Simulation summary

formula & system & theory & remark & result \\
\hline
cluster of 5 Zn atoms on α-cristobalite SiO$_2$(101) terminated by 2.4 OSi(CH3)3 and 2.4 OH groups per square nanometer & lowest-energy structure lying parallel to the surface & r2SCAN+rVV10 & the flat form may be barely stable, or a saddle; the flat form isn't level & shortest Zn-Zn bond length in the cluster 2.66 Å; distance to the nearest surface H atom 2.80 Å; net Bader charge of the cluster 0.11 e; Hirshfeld net spin population N↑ − N↓ of the cluster 0.0 Bohr magnetons; cluster/support interaction energy with the isolated cluster kept at its adsorbed geometry (positive for attraction) 0.55 eV \\
a 5-atom Zn cluster on bare InP(110) & lowest flat-lying form & r2SCAN+rVV10 & the flat form isn't level & shortest Zn-Zn bond length in the cluster 2.34 Å; distance to the nearest surface P atom 2.29 Å; net Bader charge of the cluster 0.86 e; Hirshfeld net spin population N↑ − N↓ of the cluster 0.0 Bohr magnetons; cluster/support interaction energy with the isolated cluster kept at its adsorbed geometry (positive for attraction) 5.28 eV \\